Crystal  Symmetry  Theory  K_0 [GPa]
monoclinic lutetium aluminum tantalum oxide (LuAlTa2O8)  P2  r²SCAN  204
Al2InGa3As2Sb4  C2  SevenNet-l3i5 (machine-learned potential)  51
tetragonal cesium lithium cadmium selenide (CsLiCdSe2)  I-4m2  PET-OMAD-S (machine-learned potential)  24
monoclinic BaSrGeO4  P2_1/m  MACE-MPA-0 (machine-learned potential)  50